Calculated properties

Calculations on a neutral lanthanum vacancy (site 4 of 5) in AlLa14Y (space group #123) (32-atom cell) with r²SCAN+rVV10 yield a density of states within about 0.4 eV of the Fermi energy of 1.435 states/eV per atom.